Formula	Space group	System	Functional	Remark	Result
H2O2 adsorbed on hydroxylated bixbyite In2O3(111), with 3.4 bridging OH per nm²	-	coverage 0.56 per nm², intact	HSE06-D3//r²SCAN+rVV10	not checked against measurements	adsorption energy (negative if bound) -1.41 eV
orthorhombic disilicon dinitride oxide	#36	Al_{Si}-P_{Si} pair, charge -1, spin 1/2, about C1 symmetry, nucleus: N with 1 P at 1.71 Å and 2 Si at 1.73 to 1.74 Å, 1.71 Å from the atom with the most spin	r²SCAN on HSE06 geometries	this charge is never the stable one	C_Q(¹⁴N) -3.00 MHz; integrated spin magnetization in the atom's Voronoi volume 0.030 electrons
free-standing (112) slab of tetragonal (P42/nmc) ZrO2 with 8 cation layers	-	indexed on a 3.6 × 3.6 × 5.2 Å cell, with 1 × (O replaced by NH) on each face per 37 Å² cell	r²SCAN+rVV10	not checked against measurements; sensitive to the arrangement of H; the k-mesh can miss a band edge	electron affinity (EA) based on the bulk conduction band edge, averaged over the top and bottom surfaces 1.96 eV
interstitial indium near the interface between amorphous HfO2 and the underlying amorphous In3GaZn2O8	-	5.3 Å into the amorphous HfO2 from interface 1, bonded to 6 O at charge +3, bonded to 1 Hf + 4 O at charge +1	HSE06 hybrid DFT	one site in one model; a metastable level; includes a wider rearrangement of the stack; the defect moves or rebonds away from this site; not converged with the cell's size; this method missed its lab check	(+2/+1) charge transition level above the VBM of amorphous In3GaZn2O8 2.11 eV; separation between the amorphous In3GaZn2O8 conduction-band edge and the +2/+1 trap level, E_C − E_t 0.15 eV; (+2/+1) charge transition level above the VBM of amorphous HfO2 2.58 eV; separation between the amorphous HfO2 conduction-band edge and the +2/+1 trap level, E_C − E_t 2.98 eV
zircon-type ZrSiO4	-	Au_{i} diffusion, path: the lowest for long-range travel along one line, charge +1	r2SCAN meta-GGA	not checked against measurements	lowest eigenvalue of the saddle-point elastic dipole tensor relative to the orientation-averaged ground state (positive for lattice expansion) -2.2 eV; intermediate principal component of the activation elastic dipole, saddle point minus orientation-averaged ground state (positive if it expands the crystal) -1.1 eV; largest eigenvalue of ΔP_ij = P_ij(saddle) − ⟨P_ij(ground state)⟩ averaged over orientations (positive for lattice expansion) 2.6 eV
NH2/α-cristobalite SiO2(101) with 4.9 Cl nm⁻²	-	coverage 0.61 per nm², intact	r²SCAN+rVV10	at best metastable, as a reacted form is lower in r2SCAN+rVV10	d_min(N_ads-Si_surf) 1.93 angstrom; largest Δr(N–H) upon adsorption -0.010 angstrom
individual W atom on the (110) surface of Rh	-	-	RPBE	the same calculation in r2SCAN+rVV10 missed its lab check on barriers; the adatom is metastable, as it's lower once it enters or rearranges the surface	adatom migration barrier for hopping in the second most favourable direction 2.105 eV; E_a (exchange mechanism, adatom with surface atom) 0.401 eV
AlN(10-10) with coadsorbed NH2 and H, one on each first-layer Al and N atom, respectively	-	N atom (in H7N3Ta; bonded to 3 H and Ta) of the adsorbed product of the step N-H* + N-Ta(NH2)4* → (N)2Ta(NH2)3* + NH3 (earlier: TaCl5 binds at N-H and loses Cl as HCl, then NH3 replaces the grafted group's Cl with NH2, releasing HCl (four times)), coverage 1.08 per nm²	HSE06 ΔSCF on r²SCAN+rVV10 geometries	not checked against measurements; one NH2 had gained or lost an atom beforehand, which the equation doesn't show; the product may have lower forms	N 1s chemical shift referenced to the nitrogen atom bonded to 3 H in the free NH3 molecule 0.00 eV
a free-standing (201) film of 8 cation layers cut from antipolar orthorhombic (Pbca) HfO2	-	indexed on a 10.0 × 5.2 × 5.0 Å cell, with 6 H2O taken up on each face per 74 Å² cell	LDA on r²SCAN+rVV10 geometries	the same calculation in r2SCAN+rVV10 missed its lab check	specific surface energy (mean of both faces, relative to the crystal and free H2O at 0 K) -0.44 J m-2; integral adsorption energy per H2O, starting from the uncovered film (negative for exothermic uptake) -1.768 eV
interstitial H in amorphous InGaZnO4 (cooled at 270 K/ps)	-	mean over samples	HISS + transition-state theory with r²SCAN prefactors	a learned potential made the glass; the activation energy is too high, to judge by measurements	lg(D / cm² s⁻¹) at 100 °C for q = +1 -19.6
Nb at the Rh(111)/TaN(0001) coincidence interface with Ta-terminated WC-type TaN	-	one solute atom per 1.00 nm², matched at 16:13 surface cells, rotated by 13.9°, TaN strained by 1.5% and 1.5%	DFT (PBEsol)	not checked against measurements; an idealized interface, with no sites tried inside the TaN	solute segregation energy to the lowest-energy site from a substitutional site in bulk Rh (negative if bound) 0.12 eV
the reaction Ru(tmm)(CO)3* → Ru(CH2C(CH)CH2)(CO)3* + H* on Ru(10-15) precovered with 2.4 tmm per nm²	-	1.69 nm² cell, tmm: trimethylenemethane	harmonic transition-state theory on rev-vdW-DF2	this method missed its lab check on clean surfaces' barriers; the barrier may be far too high, as the path may not begin at the reactant's lowest pose; may be too fast, as any rise to the separated fragments isn't counted	log₁₀ of the reaction probability per gas-surface collision at 300 °C, without blocking by the layer 0.0
(100) crystal plane of beta-phase ZrF4, as a surface	-	ligand transfer F* + SOCl2 → Cl* + SOFCl, which hands Cl to a top Zr atom (originally bonded to 6 F), 1.54 nm² cell	r²SCAN+rVV10	-	bond distance of the new Cl–Zr bond in the final state 2.32 angstrom
second transition state in the aqueous cleavage of the Si-Si bond of SiHF2-SiH3 (a cluster model of silicon) by water (helped by NH3)	-	3 further explicit waters, etchant at 1 mol/L, associative path; at this point: Si-Si breaks	B3LYP-D4/C-PCM	-	internuclear distance of the scissile Si–Si bond to the leaving group 3.102 angstrom; magnitude of the imaginary vibrational frequency 102 1/cm
Mo-N scission by HCl at an oxidized Mo nitride surface (aqueous, cluster model MoO2(OH)-NHMoO2OH)	-	3 further explicit waters, etchant at 1 mol/L, its parts already together, a path on which the metal first binds the new group	ωB97M-V/C-PCM//B3LYP-D4	this method missed its lab check; the metal has fewer neighbors than in many solids, so may react far more easily than its film; the metal may hold too few waters; ωB97M-V's barriers on metals are below measured ones; forms with a further bridge, which can be much lower, were left out	Gibbs free energy of activation ΔG‡ at 25 °C for the greatest climb from the reactants or any previously reached minimum 34.7 kJ/mol; base-10 logarithm of the per-bond Eyring rate in s⁻¹ at 25 °C and a pre-associated etchant concentration of 1 mol L⁻¹ 6.7
Pca2₁ Hf0.5Zr0.5O2 with 6.25% Eu on cation sites, compensated by vacancies on 1.56% of O sites	-	stress-free, one quasi-random Hf15Zr15Eu2O63 cell, uniform polarization reversal through the tetragonal structure	HSE06 on r²SCAN+rVV10 geometries	the tetragonal structure is distorted; 4f levels left out	theoretical bandgap energy (at the transition state) 5.23 eV
zinc-blende indium phosphide	#216	point defect Ga_{P}, charge +3, spin 1/2, about Cs symmetry, nucleus: P with 4 In at 2.51 to 2.58 Å, 4.52 Å from the atom with the most spin, mean of 2 alike	PBEsol on HSE06 geometries	this charge is never the stable one	integrated spin magnetization in the atom's Voronoi volume 0.047 electrons
Cl-loss channel forming Ti(GeH3)Cl2⁻ in DEA to gaseous Ti(GeH3)Cl3	-	-	CCSD(T)//ωB97X-D3(BJ)	not checked against measurements; some of this molecule's thresholds have a large triples correction	thermochemical reaction threshold ΔE(0 K) 2.16 eV
amorphous indium gallium oxide (3:1 In:Ga) with one O replaced by F	-	at an O site originally bonded to Ga at 1.85 Å, In at 2.17 Å, In at 2.31 Å, In at 2.32 Å, Fermi level at the conduction band minimum, against ½F2 and ½O2	DD-PBE0	a learned potential made the glass; not checked against measurements; one site in one model	E_f (q = +1) -0.48 eV
2H-molybdenum diselenide	-	point defect K_{Mo}	G₀W₀@r²SCAN + r²SCAN+rVV10 relaxation energies	not converged with the cell's size; a charge may not be stable; not checked against measurements	(1+/0) charge transition level above the VBM 0.08 eV
atomic O on the Si/Ti-terminated C54-TiSi2(131) surface	-	axes a < b < c, 1.4 O atoms/nm², most stable site	rev-vdW-DF2	-	lowest of the three O normal-mode frequencies in a rigid host 311 1/cm; intermediate frequency among the three frozen-host vibrational modes of the oxygen atom 384 1/cm; O vibrational frequency (highest of three modes, frozen lattice) 566 1/cm
trigonal ditantalum nitride	#162	point defect Br_{i}, most stable site, Br next to 6 Ta and 3 N, host Ta/N displaced off the lattice sites, Br taken from HBr with release of H2	r²SCAN+rVV10 on rescaled r²SCAN geometries	not checked against measurements; the lowest interstitial has a host atom off its site, which may take a high barrier to reach; in the undisturbed crystal it would dissolve less, bind to vacancies more strongly and perhaps move faster; the small cell strains the interstitial, raising its energy	solution energy without ZPE correction 7.97 eV; zero-point-corrected dissolution energy (zero-point term from r²SCAN) 7.99 eV
zinc-blende ZnSe	F-43m	Mo on Zn's site	r2SCAN meta-GGA	the spin is unsure	unpaired-electron count n_unp at a net charge of +2 2; unpaired-electron count n_unp at a net charge of +1 3
the reaction WBr5(g) + 5/2 CH3CH2OH(g) → W(s) + 5/2 CH3CHO(g) + 5 HBr(g)	-	-	ωB97M-V with measured sublimation enthalpies	this method missed its lab check	reaction enthalpy ΔH at T = 298 K 1.68 eV
CH3CH2I* → CH3CHI* + H* on Ir(111) with 2.5 Me-amd per nm²	-	1.61 nm² cell, Me-amd: N,N'-dimethylacetamidinate	RPBE//rev-vdW-DF2	the reactant is unbound in this method, so this means little	forward barrier E_a,fwd, referenced to the adsorbed reactant 1.75 eV
the reaction HCOOH* → HCOO* + H* on Mo(321) precovered with 3.0 (CH3)3CN per nm²	-	1.67 nm² cell	rev-vdW-DF2	the layer has a lower arrangement that the search missed; counts from the reactant's rearranged layer; the search may have missed a lower arrangement of the layer	d(O–H) at the transition state for the bond being cleaved 1.28 angstrom; ν‡ (magnitude of the imaginary frequency, fixed slab) 1367 1/cm; net QTAIM charge on the adsorbate in the transition state -1.31 e; zero-point energy contribution to the forward activation barrier -0.22 eV
reaction SiH(CH3)3 + H2O2 → Si(OH)(CH3)3 + H2O in aqueous solution	-	undissociated molecules at 1 mol/L in pure water, no explicit solvent	PBE0-D3(BJ)/SMD//B3LYP-D4	checked against only a few measurements	reaction Gibbs energy Δ_rG at 25 °C -428.4 kJ/mol
wurtzite GaN	P63mc	Fe on Ga's site next to In on Ga's site, charge 0, spin 5/2, about Cs symmetry, nucleus: Ga with 4 N at 1.94 to 1.95 Å, 3.17 Å from the atom with the most spin, mean of 2 alike	HSE06 hybrid DFT	the isotropic part lacks core polarization	smallest-magnitude principal value of the ⁶⁹Ga hyperfine tensor 4.75 MHz; gallium-69 hyperfine parameter along the principal axis of second-strongest coupling 5.54 MHz; largest-magnitude principal value of the ⁶⁹Ga hyperfine tensor 7.91 MHz
reaction SiH2Cl2* → SiH2Cl* + Cl* on Si-terminated MnP-type RhSi(011) (axes b < a < c) precovered with 4.4 PF3 per nm²	-	1.58 nm² cell	harmonic transition-state theory on rev-vdW-DF2	this method missed its lab check on clean surfaces' barriers	log10 k_f(200 °C) in s⁻¹ -4.0; log10 k_f(300 °C) in s⁻¹ -1.3; log10 k_f(400 °C) in s⁻¹ 0.5; log10 of the site-normalized backward rate constant in s⁻¹ at unit coverages, 300 °C -3.3; log₁₀ of the reaction probability per gas-surface collision at 300 °C, without blocking by the layer -14.7
wurtzite cadmium selenide	#186	point defect Re_{Cd}	r²SCAN+rVV10 with HSE06 band edges	spin-orbit coupling matters here, and is left out; less sure for a partly filled d or f shell; a charge may not be stable	(3+/2+) charge transition level above the VBM 0.28 eV; (3+/2+) charge transition level below the CBM 1.31 eV
a shorted capacitor of polar (Pca21) Hf0.5Zr0.5O2 (001) between Ti-ended TiN(111) electrodes	-	8 cation planes thick, ordered alloy, at +1% biaxial strain, rock-salt TiN strained to fit the film, abrupt single-domain model, polarization counted from cubic fluorite	r²SCAN+rVV10	not checked against measurements	P_⊥(mid-film)/P_⊥(bulk) 95 %
amorphous ternary oxide containing indium and zinc in a mole ratio of 5 to 1	-	O atom (bonded to 2 In and 2 Zn; 2.96 Å from the defect) at interstitial H (charge -1; as a hydroxyl; nearest metals Zn at 2.3 Å, Zn at 2.6 Å, In at 2.7 Å, In at 2.7 Å and In at 3.0 Å)	r2SCAN meta-GGA	such values missed their lab check; a learned potential made the glass; it may ionize in a larger cell; metals trap two of the electrons, and in HSE06 such forms are almost never as stable as charge +1; includes a lasting rearrangement of the glass	nuclear quadrupole coupling constant C_Q of ¹⁷O -1.45 MHz; quadrupole asymmetry parameter η 0.82